## amorphous Hf50Si45Ta5 oxide
r2SCAN+rVV10 results
remark: a learned potential made the glass
harmonic heat capacity at 500 K: 0.443 kJ/(kg K)
harmonic heat capacity at 600 K: 0.465 kJ/(kg K)

## amorphous As15Ge6S79
r2SCAN+rVV10 results
remark: a learned potential made the glass
harmonic heat capacity at 100 K: 0.322 kJ/(kg K)
harmonic heat capacity at 150 K: 0.415 kJ/(kg K)
harmonic heat capacity at 200 K: 0.476 kJ/(kg K)
harmonic heat capacity at 250 K: 0.514 kJ/(kg K)
harmonic heat capacity at 300 K: 0.539 kJ/(kg K)
harmonic heat capacity at 400 K: 0.567 kJ/(kg K)